bilayer Ti2AsTe2 was studied in r2SCAN+rVV10, where its normal stiffness equals 49.0 GPa/nm, its shear stiffness equals 17.6 GPa/nm and its vertical separation Δz from the lower layer's top atom to the upper layer's bottom atom equals 3.35 Å.
bilayer Ta2PdTe6 was studied in r2SCAN+rVV10, where its normal stiffness equals 52.9 GPa/nm, its shear stiffness equals 21.4 GPa/nm and its vertical separation Δz from the lower layer's top atom to the upper layer's bottom atom equals 2.61 Å.